orthorhombic BaHgO₂ (Pnnm) by HSEsol => calculated least direct gap 4.36 eV, density 7.54 g/cm³, energy above competing phases 68 meV/atom